Task: estimate the DFT-HSE06 result for Br3 Ca4 I1 Si1 (P4̄3m) (remark: doubtful: it includes the strain energy of another functional's geometry).
Answer: energy of mixing ΔE_mix (reference states: Ca₄SiBr₄ and Ca₄SiI₄, both in space group P4̄3m) 34.38 meV atom⁻¹